Simulation summary

HSE06 predicts that the Rh<sub>Zn</sub> defect in ZnO (Δμ<sub>i</sub> = 0 for all elements, relative to the elemental phases) (remark: a hybrid suits this metal reservoir poorly; not checked against measurements) has a formation energy with Fermi level in mid gap of 3.47 eV, a most stable charge with Fermi level in mid gap of 0.00 e, a formation energy with Fermi level at valence band top (charge +2) of 1.26 eV, a formation energy with Fermi level at valence band top (charge +1) of 2.27 eV and a formation energy with Fermi level at valence band top (charge 0) of 3.47 eV.
r2SCAN with HSE06 band edges predicts that the Ge<sub>W</sub> defect in WO<sub>3</sub> (space group P2<sub>1</sub>/c) (dopant-favourable growth limit, (Δμ_Ge, Δμ_W) = (-3.25, -5.96) eV with respect to the elements) (remark: not checked against measurements) has a formation energy with Fermi level in mid gap of 3.32 eV.
rev-vdW-DF2 with HSE06 band edges gives the Sn<sub>Y</sub> defect in cubic Y<sub>2</sub>O<sub>3</sub> (space group Ia-3) (Wyckoff 8a site with 6 O neighbours, mean distance 2.28 Å, chemical potentials set to the elemental phases) (remark: not checked against measurements) a formation energy with Fermi level in mid gap of 5.34 eV and a most stable charge with Fermi level in mid gap of 1 e.
rev-vdW-DF2 with HSE06 band edges gives the C<sub>F</sub> defect in rutile MgF<sub>2</sub> (space group P4<sub>2</sub>/mnm) (Δμ<sub>i</sub> = 0 for all elements, relative to the elemental phases) (remark: not checked against measurements) a formation energy with Fermi level in mid gap of 11.47 eV and a most stable charge with Fermi level in mid gap of 0.00 e.